DFT (PBEsol) run on trigonal GaIn3As4 in No. 164, +1.5% shear deformation between [1-100] and [0001] finished: lowest q = 0 optical phonon frequency ν_opt (minus sign if imaginary) = 41.66 cm-1
PBEsol+DMFT run on tetragonal Co3CuAl2 in No. 99 finished: largest local d moment surviving at long times in the paramagnet = 0.644 μ_B, instantaneous d-shell moment (maximum over sites) = 1.503 μ_B, ratio of the quasiparticle effective mass to the band mass = 2.022